* monoclinic Mo2DyCsO8 (space group P2/c, no. 13), at 600 K: DFT (r2SCAN) upper cut-off frequency enclosing 50% of the integrated spectral thermal conductivity κ(ω) 86 1/cm, upper cut-off frequency enclosing 90% of the integrated spectral thermal conductivity κ(ω) 805 1/cm